Calculated properties

short-circuited Mo(110)/Hf₀.₅Zr₀.₅O₂(001)/Mo(110) capacitor with a polar Pca2_1 film, 8 cation planes, ordered cation sublattice, film's in-plane lattice imposed on bcc Mo, abrupt monodomain model, P taken from the cubic fluorite reference, top-interface H excess of 1/2 per topmost cation by PBEsol on r2SCAN+rVV10 geometries (remark: not checked against measurements; such voltages were far off in lab checks, mostly with the wrong sign) → built-in voltage (top electron barrier minus bottom, at zero displacement field) 0.14 V
short-circuited W(110)/Hf₀.₅Zr₀.₅O₂(001)/W(110) capacitor with a polar Pca2_1 film, 8 cation planes, ordered cation sublattice, film's in-plane lattice imposed on bcc W, abrupt monodomain model, P taken from the cubic fluorite reference, top-interface O excess of 1/2 per topmost cation by RPBE on r2SCAN+rVV10 geometries (remark: not checked against measurements; such voltages were far off in lab checks, mostly with the wrong sign) → built-in voltage (top electron barrier minus bottom, at zero displacement field) -0.15 V
a shorted capacitor of polar (Pca21) Hf0.5Zr0.5O2 (111) between Ru(0001) electrodes, 6 cation planes thick, ordered alloy, hcp Ru strained to fit the film, abrupt single-domain model, polarization counted from cubic fluorite, with 1/2 O removed and 1/2 F added for each outermost cation at its top interface by RPBE on r2SCAN+rVV10 geometries (remark: not checked against measurements; such voltages were far off in lab checks, mostly with the wrong sign) → built-in voltage (top electron barrier minus bottom, at zero displacement field) -0.15 V
wurtzite-phase Al₀.₆₇Sc₀.₃₃N(0001) layer between two aluminum (111) contacts held at the same potential, 8 cation planes thick, ordered alloy with zigzag chains of the rarer cation, fcc Al strained to fit the film, abrupt single-domain model, with 1 N removed and 1 O added for each outermost cation at its top interface by PBEsol on r2SCAN+rVV10 geometries (remark: not checked against measurements; an electrode reconstructed; carriers spilled into the film in r2SCAN+rVV10, so barriers and fields reflect a pinned band edge, not the interface; such voltages were far off in lab checks, mostly with the wrong sign) → built-in voltage (top electron barrier minus bottom, at zero displacement field) -0.74 V